Q: What does revPBE give for CsCl-type cobalt monosilicide (space group Pm-3m)?
A: The density of states within about 0.2 eV of the Fermi level is 0.848 states/eV per atom, the mean Fermi velocity is 2.570 10⁵ m/s, the spin polarisation near the Fermi level is -57.26 % and the largest spin moment on one atom is 0.538 μB.

Q: What does DFT (PBE) give for orthorhombic Ti2WAl5 (space group Pmm2) (+1% biaxial strain in the (001) plane)?
A: The density of states within about 0.2 eV of the Fermi level is 0.566 states/eV per atom.

Task: estimate the rev-vdW-DF2 result for PbZrSe3 (space group R3m).
Answer: density of states within about 0.2 eV of the Fermi level 0.200 states/eV per atom

Task: estimate the r2SCAN+rVV10 result for rhombohedral Ta4WC5 (space group R-3m).
Answer: density of states within about 0.2 eV of the Fermi level 0.333 states/eV per atom

Q: What does DFT (PBEsol) give for hexagonal CaCdPb (space group P-62m) (+2% uniaxial strain along [1-100])?
A: The density of states within about 0.2 eV of the Fermi level is 0.204 states/eV per atom, the energy relative to the unstrained cell is 1.656 meV/atom and the uniaxial stress, positive in tension is 1.004 GPa.

Q: What does PBE+D3(BJ) give for GeHg2SnO5 (space group P3m1)?
A: The density of states within about 0.2 eV of the Fermi level is 0.172 states/eV per atom.

Task: estimate the optB88-vdW result for Zr2SSeTe2 (space group P3m1) (remark: doubtful).
Answer: density of states within about 0.2 eV of the Fermi level 0.178 states/eV per atom

Task: estimate the DFT (PBEsol) result for ZnAu2Sb2 (space group I4/mmm).
Answer: density of states within about 0.2 eV of the Fermi level 0.513 states/eV per atom

Task: estimate the vdW-DF-C09 result for orthorhombic AgCuNiSn (space group Pmm2).
Answer: density of states within about 0.2 eV of the Fermi level 0.447 states/eV per atom

Q: What does DFT (PBEsol) give for hexagonal ZrMoN2 (space group P-6m2) (+1% biaxial strain in the (0001) plane, other dimensions held)?
A: The density of states within about 0.2 eV of the Fermi level is 0.437 states/eV per atom, the mean Fermi velocity is 4.570 10⁵ m/s, the energy relative to the unstrained cell is 4.533 meV/atom and the mean in-plane stress, positive in tension is 5.716 GPa.

Task: estimate the PBE+D3(BJ) result for hexagonal MoSbBr (space group P-6m2) (at 3 GPa).
Answer: density of states within about 0.2 eV of the Fermi level 0.962 states/eV per atom

Q: What does PBE+D3(BJ) give for tetragonal NaHg4As3 (space group P4/mmm)?
A: The density of states within about 0.2 eV of the Fermi level is 0.301 states/eV per atom.

Task: estimate the DFT (PBEsol) result for Sc3TiO6 (space group P-62m).
Answer: density of states within about 0.2 eV of the Fermi level 0.481 states/eV per atom, spin polarisation near the Fermi level 52.64 % and largest spin moment on one atom 0.384 μB

Task: estimate the DFT (PBEsol) result for rhombohedral Co2PtCu4 (space group R3m) (-3.6% biaxial strain in the (0001) plane).
Answer: density of states within about 0.2 eV of the Fermi level 0.736 states/eV per atom, spin polarisation near the Fermi level -55.61 %, largest spin moment on one atom 1.679 μB, energy relative to the unstrained cell 44.57 meV/atom and mean in-plane stress, positive in tension -17.96 GPa

Q: What does DFT (PBE) give for RhSi (space group P21/c)?
A: The density of states within about 0.2 eV of the Fermi level is 0.099 states/eV per atom.

Task: estimate the DFT (PBE) result for L10 NiFe (+1.6% uniaxial strain along [001], other dimensions held).
Answer: density of states within about 0.2 eV of the Fermi level 0.648 states/eV per atom, mean Fermi velocity 4.681 10⁵ m/s, spin polarisation near the Fermi level -45.28 %, largest spin moment on one atom 2.657 μB, energy relative to the unstrained cell 2.391 meV/atom and uniaxial stress, positive in tension 4.511 GPa
In the lab, unstrained Fe0.5Ni0.5 (alloy, Fm-3m) shows an ordered moment of 2.6 μB (for Fe, neutron diffraction and magnetometry).

Task: estimate the DFT (r2SCAN) result for tetragonal RuFe2Ni (space group P4/mmm) (+3% uniaxial strain along [001]).
Answer: density of states within about 0.2 eV of the Fermi level 1.064 states/eV per atom, mean Fermi velocity 2.373 10⁵ m/s, spin polarisation near the Fermi level -33.92 % and largest spin moment on one atom 3.105 μB

Task: estimate the DFT (PBE) result for CdV2GeO6 (space group R3).
Answer: density of states within about 0.2 eV of the Fermi level 0.602 states/eV per atom, spin polarisation near the Fermi level 99.89 % and largest spin moment on one atom 1.389 μB

Q: What does DFT (PBE) give for HfRhGe (space group P-62m)?
A: The density of states within about 0.2 eV of the Fermi level is 0.641 states/eV per atom.

Q: What does DFT (PBE) give for monoclinic ordered Ba0.5Sr0.5Ga4 (space group C2/m) (-1% uniaxial strain along [100])?
A: The density of states within about 0.2 eV of the Fermi level is 0.260 states/eV per atom, the energy relative to the unstrained cell is 0.468 meV/atom and the uniaxial stress, positive in tension is -0.674 GPa.

Q: What does PBE+D3 give for CaBi3 (space group Pm-3m) (remark: doubtful)?
A: The density of states within about 0.2 eV of the Fermi level is 0.457 states/eV per atom and the mean Fermi velocity is 9.782 10⁵ m/s.

Task: estimate the DFT-LDA result for tetragonal vanadium pentoxide (space group I4/mmm) (on the lattice of Ta2O5).
Answer: density of states within about 0.2 eV of the Fermi level 0.419 states/eV per atom and largest spin moment on one atom 0.000 μB

Task: estimate the DFT (PBEsol) result for hexagonal BaAg5 (space group P6/mmm).
Answer: density of states within about 0.2 eV of the Fermi level 0.492 states/eV per atom

Q: What does DFT-LDA give for Zn3SSe2 (space group P-3m1) (at 3 GPa)?
A: The density of states within about 0.2 eV of the Fermi level is 0.246 states/eV per atom.

Q: What does DFT-LDA give for orthorhombic selenium (space group Pmma) (-3% biaxial strain in the (001) plane)?
A: The density of states within about 0.2 eV of the Fermi level is 0.415 states/eV per atom and the mean Fermi velocity is 10.05 10⁵ m/s.

Q: What does DFT (PBE) give for orthorhombic W4Pt3 (space group Fmm2) (on the lattice of W4Ag3)?
A: The density of states within about 0.2 eV of the Fermi level is 0.779 states/eV per atom.

Task: estimate the DFT-LDA result for tetragonal barium iron tantalate (space group P4/mmm) (remark: not the ground state).
Answer: density of states within about 0.2 eV of the Fermi level 0.244 states/eV per atom, spin polarisation near the Fermi level -48.64 % and largest spin moment on one atom 3.063 μB

Q: What does DFT (PBE) give for CsB2C6 (space group Amm2) (-1.6% uniaxial strain along [010]) (remark: doubtful: the k-mesh, or the interpolation on it, may be too coarse)?
A: The density of states within about 0.2 eV of the Fermi level is 0.214 states/eV per atom.

Q: What does DFT (PBEsol) give for hexagonal YAgO2 (space group P-6m2) (started as P-6m2) (remark: doubtful)?
A: The density of states within about 0.2 eV of the Fermi level is 0.128 states/eV per atom.

Task: estimate the DFT (PBEsol) result for tetragonal CoAl4 (space group I4/m) (+1.6% uniaxial strain along [001]).
Answer: density of states within about 0.2 eV of the Fermi level 0.475 states/eV per atom, energy relative to the unstrained cell 1.654 meV/atom and uniaxial stress, positive in tension 2.371 GPa

Q: What does MS2 give for cubic Co2BeGa (space group Fm-3m) (on the lattice of Co2MnGa) (remark: doubtful)?
A: The density of states within about 0.2 eV of the Fermi level is 0.354 states/eV per atom.

Task: estimate the DFT (PBE) result for tetragonal SrCePdO4 (space group I4mm) (on the lattice of SrCeNiO4) (remark: doubtful).
Answer: density of states within about 0.2 eV of the Fermi level 0.954 states/eV per atom